{"compound": "alpha-quartz silica", "space_group": "P3221, No. 154", "system": "(C_Si + Vac_O) complex, net spin 0 μB at charge -2 and 1 μB at charge -3, in a metastable form at charge -2", "method": "DD-r²SCAN", "remark": "it has rearranged away from the named sites; an unsure charge correction; one vibration describes it poorly; such values missed their lab check", "Huang Rhys factor (charge -2, from the geometry of charge -3)": 62, "effective phonon energy (charge -2, along the -2/-3 configuration coordinate) [meV]": 40, "effective phonon energy (charge -3, along the -2/-3 configuration coordinate) [meV]": 20}